DFT results

- orthorhombic AuGa [Pnma, #62]: DFT (r2SCAN) volumetric mass density 12.48 g/cm3, energy relative to the most stable decomposition products -17 meV per atom, cohesive energy 3.33 eV per atom, total density of states (TDOS) at E_F 0.25 per eV per atom
- trigonal TiNb3Al2C2 [P3m1, #156]: DFT (r2SCAN) volumetric mass density 5.85 g/cm3, energy relative to the most stable decomposition products 9 meV per atom, cohesive energy 6.46 eV per atom, total density of states (TDOS) at E_F 0.38 per eV per atom
- hexagonal Er2Rh12Ge7 [P-6, #174]: DFT (r2SCAN) volumetric mass density 10.62 g/cm3, energy relative to the most stable decomposition products -3 meV per atom, total density of states (TDOS) at E_F 0.33 per eV per atom
- orthorhombic Sr2CuO3 [Immm, #71]: r2SCAN+U volumetric mass density 5.47 g/cm3, energy relative to the most stable decomposition products -30 meV per atom
- Sc4AsS3 [I4/mmm]: DFT (r2SCAN) volumetric mass density 3.95 g/cm3, energy relative to the most stable decomposition products 9 meV per atom, cohesive energy 5.47 eV per atom, total density of states (TDOS) at E_F 0.45 per eV per atom
- orthorhombic Al2SiO5 [Pnnm, #58]: DFT (r2SCAN) volumetric mass density 3.15 g/cm3, energy relative to the most stable decomposition products -4 meV per atom, cohesive energy 6.46 eV per atom [experiment: density = 3145 kg/m³ (andalusite, single crystal)]
- Si2S [Cmcm]: optB86b-vdW volumetric mass density 2.29 g/cm3, energy relative to the most stable decomposition products 90 meV per atom, total density of states (TDOS) at E_F 0.01 per eV per atom
- trigonal Zr3Tc2Zn [P-3m1, #164]: DFT (r2SCAN) volumetric mass density 8.28 g/cm3, energy relative to the most stable decomposition products 2 meV per atom, cohesive energy 5.60 eV per atom, total density of states (TDOS) at E_F 0.46 per eV per atom